DFT results

r2SCAN gives Ga₂ZnAu₃ (Pmmn) a DOS at the Fermi level (SOC included) of 0.20 per eV per atom.

r2SCAN predicts that PtMg₈Si₂ (C2/m) has a DOS at the Fermi level (SOC included) of 0.21 per eV per atom and a cohesion energy calculated with SO coupling of 2.80 eV per atom.

r2SCAN predicts that Y2Pt5Cu2Au (P4/mbm) has a DOS at the Fermi level (SOC included) of 0.44 per eV per atom.

r2SCAN gives CuAu4 (I4/mmm) a DOS at the Fermi level (SOC included) of 0.28 per eV per atom.

r2SCAN gives BiPd₅Mg₄ (P4/mmm) a DOS at the Fermi level (SOC included) of 0.36 per eV per atom.

r2SCAN predicts that Pt₄RuW₅ (P4/mmm) has a DOS at the Fermi level (SOC included) of 0.56 per eV per atom and a cohesion energy calculated with SO coupling of 6.60 eV per atom.

r2SCAN predicts that In₂Ir₂Mg₃ (R3̄m) has a DOS at the Fermi level (SOC included) of 0.43 per eV per atom.

r2SCAN gives Fe₄HfSi₂ (Pnnm) a DOS at the Fermi level (SOC included) of 0.42 per eV per atom and a cohesion energy calculated with SO coupling of 5.19 eV per atom.

r2SCAN predicts that Hf2Rh2Sn (P4/mbm) has a DOS at the Fermi level (SOC included) of 0.27 per eV per atom.

r2SCAN gives ZnAu₂ (I4/mmm) a DOS at the Fermi level (SOC included) of 0.25 per eV per atom.

r2SCAN predicts that Sn₂MnZr₃Hf₃ (P6̄2m) has a DOS at the Fermi level (SOC included) of 0.81 per eV per atom.

r2SCAN gives IrCo₅ (P6̄2m) a DOS at the Fermi level (SOC included) of 0.78 per eV per atom and a cohesion energy calculated with SO coupling of 4.91 eV per atom.

r2SCAN gives Pu₂UCeN₄ (P2/m) a DOS at the Fermi level (SOC included) of 0.61 per eV per atom.

r2SCAN gives Ta₂MnTe₄ (C2/m) a DOS at the Fermi level (SOC included) of 0.33 per eV per atom.

r2SCAN gives Pt2AuZn2 (P4/mbm) a DOS at the Fermi level (SOC included) of 0.28 per eV per atom.

r2SCAN gives AgPtMg (C2/m) a DOS at the Fermi level (SOC included) of 0.29 per eV per atom.

r²SCAN+U gives BiMn7O12 (C2/m) a DOS at the Fermi level (SOC included) of 0.13 per eV per atom.

r2SCAN predicts that Pt₈CoFe₂ (C2/m) has a DOS at the Fermi level (SOC included) of 0.72 per eV per atom and a cohesion energy calculated with SO coupling of 5.19 eV per atom.

r2SCAN gives Pa₂NHTe₂ (Ibam) a DOS at the Fermi level (SOC included) of 0.75 per eV per atom.

r2SCAN predicts that SnPtSrGe₂ (I4mm) has a DOS at the Fermi level (SOC included) of 0.33 per eV per atom.

r2SCAN predicts that SnIr₅Sc₆ (Immm) has a DOS at the Fermi level (SOC included) of 0.41 per eV per atom.

r2SCAN predicts that Pd₈B₂Sb (C2/m) has a DOS at the Fermi level (SOC included) of 0.36 per eV per atom.

r2SCAN gives Zn₃PtBa (Pm3̄m) a DOS at the Fermi level (SOC included) of 0.37 per eV per atom.

r2SCAN predicts that AlMn₈Zr₂Hf (P3m1) has a DOS at the Fermi level (SOC included) of 0.65 per eV per atom and a cohesion energy calculated with SO coupling of 4.04 eV per atom.

r2SCAN predicts that AuDyGe (P6₃mc) has a DOS at the Fermi level (SOC included) of 0.12 per eV per atom.

r²SCAN+rVV10 predicts that SnAgNa₂Cl₆ (R3) has a DOS at the Fermi level (SOC included) of 0.29 per eV per atom.

r2SCAN gives Pt₅Pd₂Ti (Pbam) a DOS at the Fermi level (SOC included) of 0.84 per eV per atom.

r2SCAN predicts that Pt₂Rh₆Ru₃ (P1̄) has a DOS at the Fermi level (SOC included) of 1.05 per eV per atom and a cohesion energy calculated with SO coupling of 5.47 eV per atom.

r2SCAN predicts that In₃Au₂Ca₂ (C2/m) has a DOS at the Fermi level (SOC included) of 0.49 per eV per atom.

r2SCAN gives Au₁₂La₂Si₇ (P3̄) a DOS at the Fermi level (SOC included) of 0.27 per eV per atom.

r2SCAN gives Ru₄NbHf₅ (P4/mmm) a DOS at the Fermi level (SOC included) of 0.40 per eV per atom and a cohesion energy calculated with SO coupling of 6.77 eV per atom.

r2SCAN gives PtIr₂Fe (I4̄m2) a DOS at the Fermi level (SOC included) of 0.70 per eV per atom and a cohesion energy calculated with SO coupling of 5.74 eV per atom.